First-principles data

formula & symmetry & theory & result \\
\hline
Cu1 O4 V1 & Pbcn & r2SCAN+U & shear modulus μ 42 GPa; modulus of elasticity 107 GPa \\
Ce1 Mg1 N6 Zr3 (130) & Cmc2$_{1}$ & DFT (r2SCAN) & E$_{vac}$ − E$_{VBM}$ 3.86 eV \\